Computed values

r2SCAN+rVV10 gives Nb3Bi (Pm-3n) a net magnetization of 0.00 Bohr magnetons per atom.
DFT (r2SCAN) predicts that tetragonal Al₄Si (I4/m) has a net magnetization of 0.00 Bohr magnetons per atom.